Computed values

Crystal	Symmetry	Method	Result
Sc₃Zr	#44	r2SCAN meta-GGA	absorption cross section per particle volume (C_abs/V) for a small sphere immersed in water, 400 to 700 nm 15 μm²/μm³; absorption cross section per particle volume (C_abs/V) for a small sphere immersed in water, 700 to 1350 nm 5.5 μm²/μm³
Ca₃SbAs	#64	r2SCAN+rVV10	energy above hull (E_hull) 94 meV/atom; cohesive energy 3.71 eV/atom; mass density 3.56 g cm⁻³; DFT+SOC formation energy -1.209 eV/atom
CaRh₃ZnGa	#187	r2SCAN meta-GGA	main component Vzz of the EFG tensor at Zn -7.56 ×10²¹ V/m²; electric field gradient asymmetry η at the zinc nucleus 0.00; absolute value of the nuclear quadrupole coupling constant of zinc 22.3 MHz; highest zero-field quadrupole resonance frequency of the Zn nuclei 6.69 MHz; main component Vzz of the EFG tensor at Ga -9.85 ×10²¹ V/m²; electric field gradient asymmetry η at the gallium nucleus 0.00
TiPtAl	#194	r2SCAN meta-GGA	G-modulus 56.2 GPa; Young modulus 152 GPa; transverse contraction ratio 0.35; mass density 9.76 g cm⁻³; K 164 GPa; Ranganathan–Ostoja-Starzewski anisotropy index 1.0
C₁₃H₁₆Cl₂N₄O₄S	#2	r2SCAN+rVV10	average partial charge on carbon by Bader partitioning 0.45 e; average partial charge on hydrogen by Bader partitioning 0.09 e; average partial charge on oxygen by Bader partitioning -1.29 e; average partial charge on nitrogen by Bader partitioning -1.35 e; average partial charge on sulfur by Bader partitioning 3.65 e; average partial charge on chlorine by Bader partitioning -0.23 e
Zr4TcZn3	P4/mmm	r2SCAN meta-GGA	main component Vzz of the EFG tensor at Tc 3.63 ×10²¹ V/m²; electric field gradient asymmetry η at the technetium nucleus 0.00; absolute value of the nuclear quadrupole coupling constant of technetium 11.3 MHz; highest zero-field quadrupole resonance frequency of the Tc nuclei 1.88 MHz
α-Zn₂SiO₄	-	r2SCAN meta-GGA	B0 138 GPa
Na₂Li₂CeO₄	#12	r2SCAN shifted to the HSE06 gap	long-wavelength refractive index 1.76; high-frequency dielectric constant 3.11; refractive index at a wavelength of 589 nm 1.80; optical birefringence (λ → ∞) 0.133; optical birefringence at 589 nm 0.147; Abbe no. 29